Computed values

Q: What does r2SCAN meta-GGA give for LiSi2N3 (#36) (remark: signs depend on the cell's orientation)?
A: The e15 is 0.25 C m⁻², the e24 is 0.07 C m⁻², the e31 is 0.48 C m⁻², the e32 is 0.20 C m⁻² and the e33 is -0.83 C m⁻².

Q: What does r²SCAN+U give for Bi2NiO6 (#136) (at 600 K)?
A: The a-axis phonon thermal conductivity κph is 4.9 W/(m K), the κL along b is 4.9 W/(m K) and the κ_lat (c axis) is 5.1 W/(m K).

Task: estimate the r²SCAN+rVV10 result for PdSiS3 (#12).
Answer: E_hull 16 meV atom⁻¹, cohesive energy 4.32 eV per atom and theoretical density 3.70 g/cm3

Task: estimate the r2SCAN meta-GGA result for SrYAgS3 (#11).
Answer: highest polar longitudinal optical phonon frequency 308 1/cm

Task: estimate the r2SCAN meta-GGA result for ZnBe3Se4 (P-43m).
Answer: frequency of the most intense Raman mode 107 1/cm, percentage of the total Raman spectral area in the strongest line 31, Raman efficiency (strongest line) 140 ×10⁻⁹ per cm per sr, combined scattering efficiency of all Raman-active modes 440 ×10⁻⁹ per cm per sr and average electronic permittivity εel 5.78

Task: estimate the HSE06 + spin-orbit coupling result for electron carriers in ordered Mg0.5Cd0.5SnP2 (#82).
Answer: thermopower S with 1e+18 carriers/cm³ at room temperature -237 μV/K, thermopower S with 1e+19 carriers/cm³ at room temperature -85 μV/K and thermopower S with 1e+20 carriers/cm³ at room temperature -29 μV/K

Task: estimate the r²SCAN + spin-orbit coupling result for Ca4Ni3C5 (#12) (remark: The undoped crystal's own electrons and holes change the coefficient by 10 μV/K or more up to 10²¹ per cm³ at 300 K, up to 10²¹ at 600 K and up to 10²¹ at 900 K, and the second set's often at heavier doping and lower temperature too. Those values, of which some even have their sign reversed, hang on the overlap, and on giving electrons and holes the same relaxation time. r2SCAN can close a real gap. HSE06 gives these bands no gap).
Answer: thermoelectric power of the undoped crystal at room temperature -4 μV/K, thermoelectric power of the undoped crystal at 600 K -12 μV/K and thermoelectric power of the undoped crystal at 900 K -22 μV/K

Q: What does HSE06 + spin-orbit coupling give for Sr2Ag2ZrS5 (#12)?
A: The thermoelectric power of the undoped crystal at 600 K is -108 μV/K and the thermoelectric power of the undoped crystal at 900 K is -156 μV/K.